PET-OMAD-S (machine-learned potential) run on Ba1 Ge2 Pd1 (space group No. 166), (11-20)-oriented surface, film thickness 4.3 Å finished: E_surf = 0.79 J/m²
BEEF-vdW run on Ba2 Cu6 P3 (space group No. 189), (10-10)-oriented surface, film thickness 6.7 Å (remark: doubtful: it includes the strain energy of another functional's geometry) finished: E_surf = 0.63 J/m²
DFT-PBEsol run on Cr1 N3 Zr2 (space group No. 71), (010)-oriented surface, film thickness 9.0 Å finished: E_surf = 1.29 J/m²
WC run on Ag1 Pt1 Y2 (space group No. 123), (110)-oriented surface, film thickness 5.0 Å (remark: doubtful: it includes the strain energy of another functional's geometry) finished: E_surf = 1.20 J/m²
DFT (r2SCAN) run on Au2 Ga1 La1 Si1 (space group No. 129), (100)-oriented surface, film thickness 10.8 Å finished: E_surf = 1.18 J/m²
WC run on Ir1 Si1 Te1 (space group No. 14), (001)-oriented surface, film thickness 11.6 Å (remark: doubtful: it includes the strain energy of another functional's geometry) finished: E_surf = 1.29 J/m²
DFT-PBEsol run on RuIr3 (space group R-3m), (10-10) surface, 7.8 Å film finished: E_surf = 3.23 J/m²
MACE-MPA-0 (machine-learned potential) run on Mo1 Nb8 W2 (space group No. 12), (110)-oriented surface, film thickness 8.5 Å finished: E_surf = 2.60 J/m²
PET-OMat-S (machine-learned potential) run on Ge1 Ir1 (space group No. 62), (100)-oriented surface, film thickness 11.1 Å finished: E_surf = 1.91 J/m²
MACE-MPA-0 (machine-learned potential) run on Ca1 In1 Mg1 (space group No. 62), (001)-oriented surface, film thickness 4.4 Å finished: E_surf = 0.67 J/m²
r²SCAN+rVV10 run on Co2 Ga3 Ti3 (space group No. 189), (10-10)-oriented surface, film thickness 5.7 Å finished: E_surf = 2.68 J/m²
PET-OMat-S (machine-learned potential) run on rock-salt thorium monocarbide (space group No. 225), (001)-oriented surface, film thickness 5.3 Å finished: E_surf = 0.64 J/m²